Simulation summary

Ba₂TiTaO₆ (P4/mmm), -2% biaxial strain parallel to (100) / PBEsol / DOS near EF (about ±0.2 eV): 0.214 states/eV per atom